{"compound": "clean Co(0001)", "system": "ordered monolayer of the carboxylic acid C3H6O2 (R-COOH → RCOO* + ½ H2, R = ethyl), 5.44 molecules per nm², 2 per cell", "method": "optB88-vdW on rev-vdW-DF2 geometries", "remark": "not checked against measurements; uncertain by about 0.2 μB", "ΔM_spin of the FM slab upon adsorption [μB per molecule]": -0.1}